We ran r²SCAN + T-matrix and Boltzmann transport on Sb incorporated on the C sublattice in beta-CSi (charge +1, no free-carrier scattering, 1e20 defects/cm³) (remark: this method missed its lab check on dopants that give free carriers; the defect's scattering is probably a little low; may not be converged in the phonon mesh) and found that its lattice thermal conductivity at 300 K (with only the defect's force-constant change) is 318 W/(m K).